DFT results

I4mm Pb2ZrTiO6(110) [perovskite (100)] on Pbca PdSe2(001)
functional: r2SCAN+rVV10 with HSE06 band edges
Ev(Pb2ZrTiO6) - Ev(PdSe2): -0.625 eV

tetragonal RuO2(110)/cubic TaN(100) interface
functional: r2SCAN+rVV10
work of separation: 3.43 J/m^2
minimum atom–atom distance between film and substrate: 2.03 Å
contact potential across the interface: 2.33 eV

Zr3Pd4Bi4 [I-42m]
functional: r²SCAN
calculated density: 9.54 g/cm^3
E_compound − E_competing phases: -30 meV/atom
cohesive energy Ec: 4.47 eV atom⁻¹

amorphous ZrO2 covered by Cr3Rh
functional: r²SCAN
remark: a learned potential made the glass
work function of the metal surface exposed by separating the interface: 4.20 eV
unrelaxed Wad: 3.00 J/m^2

rhombohedral Ti8C5(01-12)/cubic TaN(100) interface
functional: r2SCAN+rVV10
work of separation: 4.90 J/m^2
minimum atom–atom distance between film and substrate: 2.06 Å
contact potential across the interface: 1.01 eV

I4/mmm Gd2BiO2(101) on P63/mmc InSe(0001)
functional: r2SCAN+rVV10 with HSE06 band edges
remark: this method failed a lab check: a barrier's change between two metals on one substrate; 4f levels left out
electron barrier height: -0.525 eV
hole barrier height: 1.65 eV

film of Cu(001) on HfN(110)
functional: r2SCAN+rVV10
work of separation: 3.01 J/m^2
Wad (capped at 2γ_metal): 3.01 J/m^2
Young contact angle θY: 60.8 degrees
separation between the metal and substrate slabs: 2.17 Å

Pna21 MgSiN2(010) on Cmc21 Si2N2O(110)
functional: r2SCAN+rVV10 with HSE06 band edges
Ev(MgSiN2) - Ev(Si2N2O): 1.23 eV
Ec(MgSiN2) - Ec(Si2N2O): 0.166 eV

R-3m La2GeI2(0001) on P63mc ZnS(0001)B [4H polytype], fit 2
functional: r2SCAN+rVV10
work of separation: 0.209 J/m^2
minimum atom–atom distance between film and substrate: 3.83 Å
interface dipole: -0.127 eV

monoclinic ZrO2 [P21/c]
functional: r²SCAN
shear modulus μ: 92 GPa
Young's modulus (Y): 236 GPa
experiment: shear modulus = 97 GPa (baddeleyite), Young's modulus = 240 GPa (monoclinic, ceramic)

C2/m Ni3Sn4(100) on P63mc MoN(10-11)
functional: r2SCAN+rVV10
work of separation: 2.54 J/m^2
minimum atom–atom distance between film and substrate: 1.82 Å
contact potential across the interface: 0.590 eV

cubic Ag(111)/hexagonal K3P(0001) contact
functional: r2SCAN+rVV10 with HSE06 band edges
remark: this method failed a lab check: a barrier's change between two metals on one substrate
electron barrier height: -0.150 eV
hole barrier height: 1.02 eV

film of Ru(0001) on BeAl2O4(100)
functional: r2SCAN+rVV10 with HSE06 band edges
electron barrier height: 5.11 eV

TiGe2 on ZnTe(110)
functional: r²SCAN
interface energy: 1.05 J/m^2

P42/mnm NiF2(100) on Fd-3m Si(110)
functional: r2SCAN+rVV10
work of separation: 1.41 J/m^2
minimum atom–atom distance between film and substrate: 1.69 Å
interface dipole: 0.575 eV

Fm-3m ThO2(110) on F-43m ZnS(110)
functional: r2SCAN+rVV10 with HSE06 band edges
Ev(ThO2) - Ev(ZnS): -1.88 eV
Ec(ThO2) - Ec(ZnS): 0.743 eV